Computed values

With rev-vdW-DF2//PBE0-D3(BJ), we obtain for the gas-phase reaction Al(N(CH3)2)2(CH3O) → Al(N(CH3)2)(CH3O) + N(CH3)2 (remark: not checked against measurements) a reaction enthalpy at 298 K of 350.2 kJ/mol.
Calculations on the Cu monomer on Ta(110) with a quarter of the first-layer atoms replaced by Sn with transition-state theory on PBEsol with r2SCAN+rVV10's prefactor (remark: not checked against measurements; the added element's arrangement is assumed; the prefactor is assumed, and may be tenfold off) yield an atomic exchange rate per path, adatom with surface atom, at 25 °C of 6.8e-07 s⁻¹, an atomic exchange rate per path, adatom with surface atom, at 100 °C of 0.0035 s⁻¹, an atomic exchange rate per path, adatom with surface atom, at 250 °C of 60 s⁻¹ and an atomic exchange rate per path, adatom with surface atom, at 400 °C of 13000 s⁻¹.
Calculations on Cu at the Σ5 (001) twist grain boundary in fcc Rh (one solute atom per 0.72 nm²) with RPBE (remark: only its sign in r2SCAN was checked against measurements) yield a Rice-Wang change in work of separation per solute atom, solute at its most stable site on either fracture surface (negative if embrittling) of -0.30 eV.
With ωB97X-D3(BJ), we obtain for gaseous SiCl3(OSiMe3)⁻ (doublet, anion of: trichloro(trimethylsiloxy)silane) a largest Cl-Si-O angle (at the central atom) of 105 degrees.
Calculations on randomly distributed N_C substitutional defects in titanium carbide (TiC) [Fm-3m] (6% of C sites, equivalent to 2.9 per 100 total lattice sites) with r2SCAN on PBEsol geometries yield an approximate Ti share of the projected DOS at the Fermi level of 69 %, an approximate C share of the projected DOS at the Fermi level of 30 % and an approximate N share of the projected DOS at the Fermi level of 2 %.
Calculations on CH3CH2OH(ads) → CH2CH2OH(ads) + H(ads) on the W(110) surface with optB88-vdW//rev-vdW-DF2 (remark: not checked against measurements) yield a reaction energy E_rxn, non-interacting separate adsorbates of -0.48 eV.
With r²SCAN, we obtain for a Ga atom (bonded to 5 O at 1.86 to 2.29 Å) in amorphous multicomponent oxide with In, Ga and Zn cations in a mole ratio of 1:4:1 (undefected host, quenched structure no. 2) (remark: such values missed their lab check; a learned potential made the glass) a C_Q(⁷¹Ga) of -20.3 MHz and an EFG tensor asymmetry of 0.47.
Calculations on an In atom (bonded to 6 O; to 5 O without the defect; 3.92 Å from the defect) at an O vacancy (charge +2; the missing O was bonded to 2 In and 1 Ga; nearest metals In at 2.1 Å, In at 2.2 Å, Ga at 2.2 Å, In at 3.2 Å and In at 3.9 Å) in amorphous multicomponent oxide with In, Ga and Zn cations in a mole ratio of 4:1:1 with HSE06 on r2SCAN geometries (remark: such values missed their lab check, which had only other elements; a learned potential made the glass) yield a C_Q (e²qQ/h) of ¹¹⁵In of 315 MHz.